{"formula": "Sc₄Ir₃", "sg": "R3̄m", "case": "La on the Sc site (7-fold site), 1 out of 16", "xc": "PET-OMAD-S (machine-learned potential)", "ΔE_sub [eV]": 1.40}